{"compound": "ScTlRb2F6", "space_group": "F-43m, #216", "method": "r²SCAN0", "formation energy [eV per atom]": -3.36}
{"compound": "AgSc2SbTe2", "space_group": "P3m1", "method": "GGA-PBE", "formation energy [eV per atom]": -0.77}